| Formula | Space group | Method | Interband ε_2 averaged over 800–2500 nm |
|---|---|---|---|
| Nb2GeB | P6_3/mmc, hexagonal | r²SCAN | 19 |
| La6ZnGa5 | Immm | r²SCAN | 35 |
| Sr2Ru2GeN | Immm, orthorhombic | r²SCAN | 11 |
| Hf2ZnAl3 | P63/mmc | r²SCAN | 37 |